{"compound": "LiY2AsO6", "space_group": "P21/c", "system": "(11-2) slab", "method": "DFT-r2SCAN", "VBM depth below vacuum [eV]": 6.4}
{"compound": "LiZr2N3", "space_group": "Immm", "system": "(010) surface", "method": "DFT-r2SCAN", "VBM depth below vacuum [eV]": 4.2}